{"compound": "CuLaSrTe3", "space_group": "#11", "system": "(010) facet, film thickness 8.7 Å", "method": "DFT (r2SCAN)", "surface energy [J/m²]": 0.54}